First-principles data

An O atom (bonded to 1 In and 3 Zn; 3.38 Å from the defect) at interstitial H (charge -1; as H on metal; nearest metals Zn at 1.7 Å, In at 1.9 Å, Zn at 2.2 Å, Zn at 3.3 Å and In at 3.5 Å) in amorphous In-Ga-Zn oxide (In:Ga:Zn = 5:1:6) was studied in LAK on r2SCAN geometries (remark: such values missed their lab check; a learned potential made the glass; usually not the lowest form at this charge), where its C_Q (e²qQ/h) of ¹⁷O equals 2.61 MHz.

Within r2SCAN+rVV10, a-TiO2(001) (a = anatase), initially bare, with 3.1 O per nm² each replaced by 2 Cl (1.28 nm^2 surface supercell) (remark: a rebuilt layer, which a real surface needn't reach; from a provisional projection; the starting surface has a lower form) is found to have an ICOHP before modification, averaged over the intact back bonds between O and lifted surface Ti bound to 2 added Cl of -4.18 eV and a mean post-modification ICOHP of the unbroken back bonds to oxygen for a lifted surface titanium atom bonded to 2 of the added chlorine atoms of -5.43 eV.